Compound & Space group & Method & Shear modulus [GPa] & Elastic modulus (E) [GPa] \\
\hline
hexagonal TmRu$_3$B$_2$ & P6/mmm, No. 191 & r2SCAN meta-GGA & 113 & 293 \\
tetragonal Sc$_2$Pt$_9$Sb & P4/mmm, No. 123 & r2SCAN+rVV10 & 81 & 217 \\
DyMnOs & Imma & r2SCAN meta-GGA & 54 & 143 \\
cubic LiPtGa$_2$ & Fm-3m, No. 225 & r2SCAN meta-GGA & 36 & 98 \\